DFT results

Compound & System & Method & F-S separation at the saddle point (bond broken in the reaction) [Å] & Minimum possible magnitude of the TS imaginary frequency [cm^-1] \\
\hline
clean Si(111)-(2×2) adatom–rest-atom surface & etch step SF6(g) → 2 F (each on 1 Si) + SF4 (near the surface, with no covalent bond to it), with the surface's Si-Si parted (SF6 breaking its S-F bond), 1.54 nm² supercell & r2SCAN+rVV10 & 1.84 & 396 \\